crystal; case; functional; energy of substitution [eV]
CaC2-type lanthanum carbide; S dopant on a C site, 1/16 substitution; SevenNet-0 (machine-learned potential); -1.12